First-principles data

DFT-PBEsol gives scandium replacing tantalum at the pure edge (1/2)⟨111⟩ dislocation in tantalum metal (space group Im-3m) (slip vector 1/2⟨111⟩ on (110), line sense along ⟨112⟩, one defect per 8.0 Å of dislocation length) a distance from Sc to its nearest atom (in the bulk) of 2.90 Å and a Löwdin charge of Sc (in the bulk) of 0.31 e.